First-principles data

We ran r2SCAN on a (010)-oriented surface of monoclinic Sc4SiTe3 (P2/c) and found that its surface energy is 0.63 J/m². We ran r2SCAN on NbVB4 (P6/mmm) and found that its calculated band gap is 0.00 eV. When hexagonal ReTiSi (P-62m) is calculated with r²SCAN, for the best-conducting or the mean polarisation (remark: above a zero of ε1 at 0.55 eV that is too damped to count), the energy of the lowest plasmon for the best-conducting or the mean polarisation is 22.63 eV. When orthorhombic ScSbS3 (Pnma) is calculated with r²SCAN+rVV10, the lowest optical vibration at Γ is 40 cm⁻¹, the highest vibration at Γ, with the longitudinal shift is 375 cm⁻¹ and the mean frequency of the polar vibrations is 72 cm⁻¹. We ran r²SCAN+U with the gap of HSE06, with independent particles on monoclinic Ca2GeV2O8 (C2/m) and found that its film's extinction coefficient k at 365 nm is 0.23 and its film's refractive index n at 365 nm is 2.10. When orthorhombic Nd2O2(CO3) (neodymium dioxymonocarbonate) (Cmcm) is calculated with r²SCAN+rVV10, the largest acousto-optic figure of merit for longitudinal sound is 0.83 10⁻¹⁵ s³/kg, the largest Brillouin figure n⁷p²/ρv is 49.6 10⁻⁹ m² s/kg, the change of the mean refractive index with pressure is 2.04 10⁻³ per GPa and the largest stress-optic coefficient is 2.80 per TPa. When hexagonal Al3LuC3 (P63/mmc) is calculated with r2SCAN, the bulk modulus is 173 GPa. We ran Boltzmann equation in r²SCAN, with Zn's mass set to 24.3 on ZnTe (F-43m) (temperature: 300, mass of: Zn, mass: 24.3) and found that its mean lattice thermal conductivity at 300 K by the Boltzmann equation in r2SCAN, with one element's mass changed is 28.64 W/(m K), its lattice thermal conductivity in its best direction at 300 K by the Boltzmann equation in r2SCAN, with one element's mass changed is 28.64 W/(m K), its lattice thermal conductivity in its worst direction at 300 K by the Boltzmann equation in r2SCAN, with one element's mass changed is 28.64 W/(m K), its ratio of the best direction's lattice thermal conductivity to the worst's at 300 K by the Boltzmann equation in r2SCAN, with one element's mass changed is 1.00, its mean lattice thermal conductivity with one isotope of each element at 300 K by the Boltzmann equation in r2SCAN, with one element's mass changed is 31.83 W/(m K) and its mean width of the phonons, as a share of their frequency, at 300 K by the Boltzmann equation in r2SCAN, with one element's mass changed is 0.60 %.